Calculated properties

| formula | symmetry | functional | remark | alloy formation enthalpy from the P42/mnm parent compounds SnO<sub>2</sub> and VO<sub>2</sub> [meV atom⁻¹] |
|---|---|---|---|---|
| V<sub>3</sub>SnO<sub>8</sub> | #71 | HSE06 | doubtful: the cell and its end members may not have kept one structure | -17.59 |